First-principles data

compound  space group  theory  real part of the dielectric function at 633 nm  ε_2 at 633 nm
Ba2YCr3O8  P4/mmm  r²SCAN+U  5.1  0.82
La6Mg2CoN  I4/m  r²SCAN  -1.7  16
ZnGa5Al4  C2/m  r²SCAN  -37  36
LaIrPd2Al4  R-3m  r²SCAN  -1.8  13
LaI2  I4/mmm  r²SCAN+rVV10  2.8  2.0
Pt5AgAs  P4/mmm  r²SCAN  -15  24
Co2Zn11  I-43m  r²SCAN  6.7  36
HfZr3N4  R-3m  r²SCAN  -15  1.5
In2GaSn  P4/mmm  r²SCAN  -47  24
Sr2Pd3Ge5  Ibam  r²SCAN  -7.0  13
Sc2Rh5P2  P4/mmm  r²SCAN  -8.3  27
La2ScZrAs4  P2/m  r²SCAN  11  12
Au7ZnIn2Sb2  I4/mmm  r²SCAN  -22  18
MgPd2Bi  P4/mmm  r²SCAN  -8.9  22
La3Ga  P21/m  r²SCAN  -9.7  26
Mg6Rh5Pt  Immm  r²SCAN  -6.7  14
Mg6Au2Al  Immm  r²SCAN  -26  18
BaAuBi2  Cmcm  r²SCAN+rVV10  2.4  13
IrPtP  P21/c  r²SCAN  6.0  31
Au3Zn4  R-3m  r²SCAN  -21  12
Zr2TiZnN  P4/mmm  r²SCAN  5.1  21
Ti8Ge2C3N3  P-3m1  r²SCAN  -6.3  26
HfCd2In  P4/mmm  r²SCAN  4.6  27
Y2Cu3AgGe4  P-4m2  r²SCAN  -1.5  20